DFT results

PdNi6Au2In3 [P3m1]
functional: PET-OMat-S (machine-learned potential)
elastic constant C11: 211.0 GPa
elastic constant C12: 121.5 GPa
elastic constant C13: 92.60 GPa
elastic constant C33: 152.3 GPa
elastic constant C44: 7.67 GPa

Fe$_{3}$Si [Fm$\bar{3}$m]
functional: HSEsol
remark: doubtful: the run may have ended in a false, metastable or unconverged electronic or spin state
elastic constant C11: -95.85 GPa
elastic constant C12: 382.5 GPa
elastic constant C44: -215.8 GPa
experimental value: C11 = 232 GPa (single crystal, 293 K, ultrasonic), C12 = 156 GPa (single crystal, 293 K, ultrasonic), C44 = 135 GPa (single crystal, 293 K, ultrasonic)

MoCu$_{3}$Se$_{4}$ [P$\bar{4}$3m]
functional: HSE06
remark: doubtful: the cells may be in different spin or electronic states, so their differences needn't come from the stated change
elastic constant C11: -135.7 GPa
elastic constant C12: 111.5 GPa

Cs$_{2}$SrS$_{2}$O$_{8}$ [R$\bar{3}$m]
functional: SevenNet-l3i5 (machine-learned potential)
elastic constant C11: 42.86 GPa
elastic constant C12: 36.38 GPa
elastic constant C13: 12.73 GPa
elastic constant C33: 28.90 GPa
elastic constant C44: 15.14 GPa

MnCoLi2 [P4/mmm]
functional: PBEsol
remark: doubtful: the cell is unstable against strain in DFT
elastic constant C11: 79.35 GPa
elastic constant C12: 114.0 GPa
elastic constant C13: 20.65 GPa
elastic constant C33: 131.2 GPa
elastic constant C44: 34.17 GPa

BaFeSb$_{2}$O$_{6}$ [R3]
functional: MACE-MPA-0 (machine-learned potential)
elastic constant C11: 50.90 GPa
elastic constant C12: 70.40 GPa
elastic constant C13: 20.01 GPa
elastic constant C33: 45.39 GPa
elastic constant C44: 8.82 GPa

Ti2TaC [P63/mmc]
functional: PBEsol
remark: doubtful: the cell is unstable against strain in DFT
elastic constant C11: -267.7 GPa
elastic constant C12: 738.3 GPa
elastic constant C13: 87.94 GPa
elastic constant C33: 299.1 GPa
elastic constant C44: 12.68 GPa

AgCrRh$_{2}$ [P4/mmm], on the lattice of MgCrRh2
functional: PBEsol
remark: doubtful: a control may not isolate what it is meant to, or may not be quite as described
elastic constant C11: 193.9 GPa
elastic constant C12: 245.1 GPa
elastic constant C13: 209.5 GPa
elastic constant C33: 229.9 GPa
elastic constant C44: 121.3 GPa